Calculated properties

When interstitial H next to interstitial H in MgO [Fm-3m] (charge -1, spin 1/2, about D2h symmetry, nucleus: Mg with 2 H at 1.76 Å and 4 O at 2.03 to 2.14 Å, 1.76 Å from the atom with the most spin, mean of 2 alike) is calculated with DD-PBE0 on HSE06 geometries (remark: this charge is never the stable one; the sign means little, as η is near 1), the quadrupole coupling eQVzz/h of ²⁵Mg is -5.86 MHz.

When Mg on Si's site next to a vacancy of Si in 4H-SiC [P63mc] (4H polytype, charge +1, spin 3/2, on the quasi-cubic site of Si and the quasi-cubic site of Si, about C1 symmetry, nucleus: Mg with 4 C at 2.10 to 2.49 Å, part of the defect, 3.6 Å from the atom with the most spin) is calculated with HSE06 (remark: a state with opposed spins is lower; the ground state is unsure), the quadrupole coupling eQVzz/h of ²⁵Mg is -15.6 MHz, the field-gradient asymmetry η is 0.65, the net spin on the atom (in its Voronoi cell) is 0.051 electrons, the net s spin on the atom (in its PAW sphere) is -0.004 electrons, the net p spin on the atom (in its PAW sphere) is 0.016 electrons and the net d spin on the atom (in its PAW sphere) is 0.006 electrons.

We ran HSE06 on Mg on Si's site next to interstitial H in alpha-quartz SiO2 [P3221] (charge 0, spin 1/2, about C1 symmetry, nucleus: Mg with 4 O at 1.80 to 1.99 Å, part of the defect, 1.89 Å from the atom with the most spin) and found that its quadrupole coupling eQVzz/h of ²⁵Mg is -20.5 MHz, its field-gradient asymmetry η is 0.38, its net spin on the atom (in its Voronoi cell) is -0.009 electrons, its net s spin on the atom (in its PAW sphere) is -0.002 electrons, its net p spin on the atom (in its PAW sphere) is -0.003 electrons and its net d spin on the atom (in its PAW sphere) is -0.001 electrons.

We ran HSE06 on a Mg atom occupying a Sn lattice site (Mg_Sn) in rutile tin dioxide [P42/mnm] (charge 0, spin 1, about C2v symmetry, nucleus: Mg with 6 O at 2.01 to 2.22 Å, part of the defect, 2.22 Å from the atom with the most spin) and found that its quadrupole coupling eQVzz/h of ²⁵Mg is 7.45 MHz, its field-gradient asymmetry η is 0.00, its net spin on the atom (in its Voronoi cell) is -0.008 electrons, its net s spin on the atom (in its PAW sphere) is -0.001 electrons, its net p spin on the atom (in its PAW sphere) is -0.002 electrons and its net d spin on the atom (in its PAW sphere) is -0.001 electrons.